Computed values

## C2H4 adsorbed on Ir(111) already carrying 5.8 N adatoms per square nanometre, in-plane cell area 1.03 nm²
optB88-vdW//rev-vdW-DF2 results
remark: the same calculation in rev-vdW-DF2 missed its lab check on clean surfaces
adsorption energy E_ads (negative = bound): -1.08 eV
ΔΔE_ads vs. clean surface (positive = weaker binding): 0.27 eV